Simulation summary

Hf5CN4 (space group R-3m), +2% uniaxial strain along [0001]; SevenNet-l3i5 (machine-learned potential); cell volume per atom 12.0 Å³/atom